Computed values

With GGA-PBEsol, we obtain for a (110) film of Fe4Ir (about 9 Å thick ({310} on the underlying cubic axes), with Mo for the outermost Fe) a N(E) within ~0.2 eV of E_F of 1.178 states/eV per atom, a spin polarization near the Fermi level of -12.77 % and a highest spin moment of any atom of 2.561 Bohr magnetons.
With HSE, we obtain for CaZrMn4Si4 [No. 123] a N(E) within ~0.4 eV of E_F of 0.282 states/eV per atom and a highest spin moment of any atom of 4.013 Bohr magnetons.
Calculations on a neutral Mn-on-Cl antisite in HMnOCl [Cmc21] (32-atom cell) with HSE yield a calculated largest energy gap near the Fermi level of 1.069 eV, a calculated electronic gap between occupied and empty levels of 1.069 eV, a total magnetic moment per cell of 4 Bohr magnetons and a highest spin moment of any atom of 4.468 Bohr magnetons.
Calculations on Bi substituting for Sb in Ba2MgSbO6 [Fm-3m] (1 in 4) with GGA-PBEsol yield a substitution energy E_sub of 2.8 eV.